First-principles data

With r2SCAN molecular dynamics, we obtain for a PKA on the O sublattice of InGaZnO4 (layered, Ga/Zn-ordered structure, axes b < a < c, bonded to 2 Ga and 2 Zn, 182-atom cell at 0 K, kicked along [0.08 1 0.03], 40° from pointing at a bonded neighbour, on a line that passes 0.6 Å from the O atom 3.2 Å ahead) (remark: this method missed its lab check in oxides; may be off, as a trajectory didn't conserve energy well; may depend on the k-points and the cell's size; from the kinematics of one head-on collision with a free atom) a threshold H ion energy for any lasting displacement damage of 73.5 eV, a threshold He ion energy for any lasting displacement damage of 25.6 eV, a threshold B ion energy for any lasting displacement damage of 17.0 eV, a threshold F ion energy for any lasting displacement damage of 16.5 eV, a threshold Ar ion energy for any lasting displacement damage of 20.1 eV and a threshold As ion energy for any lasting displacement damage of 28.3 eV. Calculations on a PKA on the In sublattice of InGaAs2 (CuAu-ordered zinc blende structure, bonded to 4 As, 144-atom cell at 0 K, kicked along [-0.48 -0.73 1], 14° from pointing at a bonded neighbour, on a line that passes 0.6 Å from the As atom 2.5 Å ahead) with r2SCAN molecular dynamics (remark: not checked against measurements; from the kinematics of one head-on collision with a free atom) yield a threshold H ion energy for any lasting displacement damage of 301 eV, a threshold He ion energy for any lasting displacement damage of 79.9 eV, a threshold B ion energy for any lasting displacement damage of 33.1 eV, a threshold F ion energy for any lasting displacement damage of 21.3 eV, a threshold Ar ion energy for any lasting displacement damage of 13.6 eV and a threshold As ion energy for any lasting displacement damage of 10.9 eV. Calculations on a PKA on the B sublattice of BN (hexagonal BN structure, bonded to 3 N, 192-atom cell at 0 K, at r2SCAN+rVV10's lattice, kicked along [1 -0.49 -0.51 -0.02], 31° from pointing at a bonded neighbour, on a line that passes 0.1 Å from the B atom 2.5 Å ahead) with r2SCAN molecular dynamics (remark: not checked against measurements; from the kinematics of one head-on collision with a free atom) yield a threshold H ion energy for any lasting displacement damage of 207 eV, a threshold He ion energy for any lasting displacement damage of 81.8 eV, a threshold B ion energy for any lasting displacement damage of 64.5 eV, a threshold F ion energy for any lasting displacement damage of 69.8 eV, a threshold Ar ion energy for any lasting displacement damage of 96.2 eV and a threshold As ion energy for any lasting displacement damage of 146 eV. Calculations on a PKA on the Sb sublattice of Sb2Te3 (tetradymite structure, bonded to 6 Te, 140-atom cell at 0 K, at r2SCAN+rVV10's lattice, kicked along [-0.84 1 -0.16 -0.28], 14° from pointing at a bonded neighbour, on a line that passes 0.8 Å from the Te atom 3.1 Å ahead) with r2SCAN molecular dynamics (remark: not checked against measurements; from the kinematics of one head-on collision with a free atom) yield a threshold H ion energy for any lasting displacement damage of 319 eV, a threshold He ion energy for any lasting displacement damage of 84.4 eV, a threshold B ion energy for any lasting displacement damage of 34.7 eV, a threshold F ion energy for any lasting displacement damage of 22.3 eV, a threshold Ar ion energy for any lasting displacement damage of 14.0 eV and a threshold As ion energy for any lasting displacement damage of 11.0 eV. With r2SCAN molecular dynamics, we obtain for a PKA on the Se sublattice of WSe2 (2H polytype, bonded to 3 W, 150-atom cell at 0 K, at r2SCAN+rVV10's lattice, kicked about 3° off [0001], 47° from pointing at a bonded neighbour, on a line that passes 0.2 Å from the Se atom 3.3 Å ahead) (remark: not checked against measurements; from the kinematics of one head-on collision with a free atom) a threshold H ion energy for any lasting displacement damage of 824 eV, a threshold He ion energy for any lasting displacement damage of 223 eV, a threshold B ion energy for any lasting displacement damage of 96.8 eV, a threshold F ion energy for any lasting displacement damage of 65.6 eV, a threshold Ar ion energy for any lasting displacement damage of 45.9 eV and a threshold As ion energy for any lasting displacement damage of 41.0 eV.